RPBE//rev-vdW-DF2 predicts that the step in which adsorbed TaI5 and adsorbed AlI3 react to give adsorbed AlI4 and adsorbed TaI4 on Al-terminated Al3Ta(110) (remark: this method puts whole depositions too far uphill; a bond is so stretched that an adsorbate may be little more than its pieces) has a reaction energy (each species adsorbed separately) of -0.39 eV.

r2SCAN ΔSCF on r2SCAN+rVV10 geometries predicts that an N atom (in FN; bonded to F, and to 3 Cu of the surface) of reacted NF3 (split into FN (on Cu) and 2 × F (on Cu)) on bare Cu(111) (coverage 1.14 per nm²) (remark: its lab check passed, but had no case like this; other products may be lower) has a core-level N 1s binding energy (from the Fermi level, calibrated to one measured line) of 397.90 eV.

r2SCAN+rVV10//rev-vdW-DF2 predicts that SiFI adsorbed on NiSi(111) exposing both Ni and Si atoms (remark: the same calculation in rev-vdW-DF2 missed its lab check; the surface itself rearranges; an adsorbate has partly split) has a formation energy (against HF(g), SiH4(g), HI(g) and H2(g)) of -3.38 eV.

r2SCAN with HSE06 band edges + a polaron self-interaction correction predicts that calcium substituting for tin (CaSn) in rutile SnO2 (P42/mnm, #136) (remark: the host's gap may be too narrow; the carriers probably lie mostly on the host's atoms) has a transition level above valence band (-1/-2) of 1.50 eV and a transition level below conduction band (-1/-2) of 1.35 eV.

ωB97M-V//r2SCAN+rVV10 predicts that (cyclopentadienyl)indium adsorbed on a full inhibitor layer of (dimethylamino)trimethylsilane (bound by SiMe3(NMe2) + H* → SiC3H9* + C2H7N; 2.8 per nm²), less one molecule per cell, on amorphous SiO2 with 4.1 OH per nm² (1.45 nm² cell) (remark: not checked against measurements; one patch of a glass that a learned potential made; the slab has a lower form) has a molecular adsorption energy (negative if bound) of -0.67 eV.

r2SCAN+rVV10 predicts that ZnO (wurtzite), Mg content 66.7% of cation sites ((0001)-oriented film at +2% biaxial strain, single Mg32Zn16O48 special quasirandom structure) has a mean Born effective charge of Mg (perpendicular to c) of 1.84 e, a mean Born effective charge of Mg (along c) of 1.98 e, a mean Born effective charge of Zn (perpendicular to c) of 1.97 e, a mean Born effective charge of Zn (along c) of 2.00 e, a mean Born effective charge of O (perpendicular to c) of -1.89 e and a mean Born effective charge of O (along c) of -1.98 e.

r2SCAN meta-GGA predicts that an V atom dissolved interstitially in amorphous TiN (relaxed from the largest voids, site-averaged) (remark: not checked against measurements; a learned potential made the glass) has a solution energy (against bulk V) of -0.25 eV.

RPBE gives a near-interface Si dangling bond (two Si neighbors and one O neighbor) in the HfO2/nitrided SiO2 gate stack on Si(001) (0.4 Å into the Si from interface 4, the lower (001) face of Si against SiO2, total charge 0, reaction: Si• + H2 → Si-H + H) (remark: one path at one site in one model; the released atom ends up bonded, not free; more than one step, with one saddle converged; the same calculation in HSE06 missed its lab check) an energy of the transition state relative to the neutral dangling bond alone and H2 in the gas of 1.25 eV.

r2SCAN+rVV10 gives substitutional Mg on the Zn site at the 180° domain wall lying in the (21-30) plane of wurtzite ZnO (IDB*, kink density 1 per 2.5 cells, wall displacement via kink migration, charge 0, wall coverage one defect per 89 Å²) a shortest bond of Mg (at its best place at the wall) of 1.94 Å, a Bader charge of Mg (at its best place at the wall) of 1.74 e, a shortest bond of Mg (in its preferred domain) of 1.96 Å and a Bader charge of Mg (in its preferred domain) of 1.74 e.

LAK on r2SCAN geometries gives an O atom (bonded to 2 In and 1 Ga; 3.33 Å from the defect) at an O vacancy (charge 0; the missing O was bonded to 2 In and 2 Ga; nearest metals Ga at 1.5 Å, Ga at 1.9 Å, In at 2.4 Å, In at 2.5 Å and Zn at 3.5 Å) in amorphous oxide with a metal composition of In:Ga:Zn = 4:2:3 (remark: such values missed their lab check; a learned potential made the glass; it may ionize in a larger cell) a quadrupole coupling C_Q of ¹⁷O of 4.89 MHz.

RPBE//rev-vdW-DF2 predicts that the elementary step H2O* + F* → HF* + OH* on W(110) (remark: not checked against measurements) has a reaction energy (each species adsorbed separately) of 0.37 eV.

scalar-relativistic Hartree-Fock gives an isolated pair of neutral H and Si atoms (lowest electronic state found, relative to the separate atoms) (remark: not checked against measurements) an interaction energy (1.2 Å apart) of -0.975 eV.

r2SCAN + Boltzmann transport with a constant mean free path gives Y3Pd2 (R-3, #148) (r2SCAN-relaxed structure) (remark: this method missed its lab check; a lower, magnetic state may exist; the bands' parts of the mean Hall coefficient nearly cancel, so unequal scattering could change even its sign) an apparent carrier density from the size of the mean Hall coefficient at 295 K of 4.24 ×10²² cm⁻³ and a Hall mobility at 295 K per nm of mean free path of 0.546 cm²/(V s).

LAK on r2SCAN geometries gives an O atom (bonded to 1 In and 2 Ga; to 2 In and 2 Ga without the defect; 3.05 Å from the defect) at an O vacancy holding one H (charge +1; as H on metal; the missing O was bonded to 4 In; nearest metals In at 2.1 Å, In at 2.2 Å, In at 2.3 Å, Ga at 3.3 Å and In at 3.6 Å) in amorphous ternary oxide containing indium and gallium in a mole ratio of 1 to 2 (remark: such values missed their lab check; a learned potential made the glass) a quadrupole coupling C_Q of ¹⁷O of 3.14 MHz.

r2SCAN meta-GGA predicts that AlN, layered hexagonal, buckling suppressed by constraint, cation-site dopants Mg (12.5%) and Hf (12.5%) (zero external stress, random alloy modelled by one Al36Mg6Hf6N48 SQS) (remark: not checked against measurements) has an energy relative to the wurtzite phase of 120.8 meV per formula unit.

LAK on r2SCAN geometries predicts that a Ga atom (bonded to 5 O; 3.44 Å from the defect) at interstitial H (charge -1; as a hydroxyl; nearest metals Zn at 2.6 Å, Zn at 2.7 Å, In at 2.7 Å, In at 2.9 Å and Zn at 3.4 Å) in a-InGaZnO4 (remark: such values missed their lab check; a learned potential made the glass; it may ionize in a larger cell; metals trap two of the electrons, and in HSE06 such forms are almost never as stable as charge +1) has a quadrupole coupling C_Q of ⁷¹Ga of 18.4 MHz.